Computed values

MgLa2Zn (Fm-3m) by PBEsol → lowest zone-center optical phonon frequency (negative if imaginary) 92.90 cm-1, total EPC strength λ 0.639, mean free path of electrons at 300 K 2.883 nm
YCaPS (R3m) by PBEsol → C13 43.34 GPa, C33 120.3 GPa, C44 56.29 GPa, Hill-averaged Poisson ratio 0.218, longitudinal acoustic velocity (polycrystalline average) 6.209 km s⁻¹, transverse sound velocity v<sub>t</sub> of the polycrystalline aggregate 3.727 km s⁻¹